First-principles data

Task: estimate the r2SCAN-L result for a neutral W-on-Rh antisite in W3RhB3 in Cmcm (42-atom cell, from the pure elements) (remark: doubtful: it includes the strain energy of another functional's geometry).
Answer: formation energy E_f 1.13 eV

Q: What does PET-OMat-S (machine-learned potential) give for a Si_Sn^{0} center in trigonal GeSi2Sn in P-3m1 (32-site supercell, all Δμ = 0 relative to the elemental phases)?
A: The formation energy E_f is -0.14 eV.

Task: estimate the rVV10 result for a sheet of monoclinic AsO3Sb in P21/c (3-layer).
Answer: energy of cleavage 0.46 J/m2

Q: What does r²SCAN give for trigonal Mg3Pd2PtY3 in P31m?
A: The cell length a is 7.362 Å and the c is 4.133 Å.

Q: What does HSE06 give for a C_i^{0} center in tetragonal Ca2Ga3HfPt4 in P-4m2 (simulation box of 30 atoms)?
A: The N(E) within ~0.4 eV of EF is 0.306 states/eV per atom.

Task: estimate the r²SCAN result for tetragonal AuBa2 in I41/amd.
Answer: cell length a 9.503 Å and c 13.44 Å

Q: What does r²SCAN give for a neutral Ti-on-Al antisite (site 1 of 7) in Ti5Al11 in P4mm (32-atom cell, Ti-rich)?
A: The formation energy E_f is -0.28 eV.

Task: estimate the HSEsol result for the (101) surface of Ti5In4Al in P4/mmm (11.6 Å film).
Answer: calculated band gap Eg 0.00 eV

Task: estimate the r²SCAN result for tetragonal BMg2Pd2Pt4 in I4/mmm.
Answer: ρ 13.27 g/cc, mean nearest-neighbour (NN) spacing 2.244 Å, cell length a 5.657 Å, c 8.231 Å, average nearest-neighbor distance for platinum atoms 2.068 Å and average nearest-neighbor distance for palladium atoms 2.102 Å

Task: estimate the PBEsol result for monoclinic AgCuIn2S3Te in Cm.
Answer: energy of mixing ΔE_mix (reference states: AgCuIn2S4 and AgCuIn2Te4, both in space group I-42m) 21.04 meV atom⁻¹

Q: What does HSE06 give for a Mg_Pd^{0} center (site 1 of 4) in tetragonal Cu2MgPd9 in P4/mmm (48-site supercell, all Δμ = 0 relative to the elemental phases) (remark: doubtful: it includes the strain energy of another functional's geometry)?
A: The formation energy E_f is -1.11 eV.

Q: What does r²SCAN give for an Ag_In^{0} center in cubic AgBiIn in F-43m (simulation box of 24 atoms) (remark: doubtful)?
A: The N(E) within ~0.4 eV of EF is 0.477 states/eV per atom.